DFT results

Task: estimate the rev-vdW-DF2 result for CHCOH(a) → CHCO(a) + H(a) on the Co(0001) facet (remark: this method missed its lab check).
Answer: transition-state energy relative to the adsorbed reactant 0.94 eV and Ea,app (from the gas-phase reactant) -2.38 eV

Q: What does PBEsol ΔSCF on r2SCAN+rVV10 geometries give for a B atom (bonded to 4 H and B, and to Ti of the surface) of intact adsorbed B2H6 on clean C54-TiSi₂(001) (areal coverage of 0.64 per square nanometer) (remark: not checked against measurements; the thin slab distorts; the surface is metastable, as it has a lower form; at best metastable, as a reacted form is lower)?
A: The work-function-corrected B 1s BE shift (adsorbate-free surface Φ added) relative to B bonded to 4 H and B in gas-phase B₂H₆ is -3.16 eV.